formula, space group, system, functional, remark, magnetic moment [μB/atom]
SrMn2Sb2, P-3m1, biaxially strained by +1% in the (0001) plane, AM05, not the ground state, 1.39
VSiC2, Pmn21, at the lattice parameters of WSiC2, HSE06 hybrid DFT, -, 0.25